Fe-Mn compound Fe2Mn (No. 164) by MACE-MPA-0 (machine-learned potential) (remark: not the ground state) -> volume 11 Å³ per atom
TaNbTe8 (P422) by GGA-PBEsol -> volume 29 Å³ per atom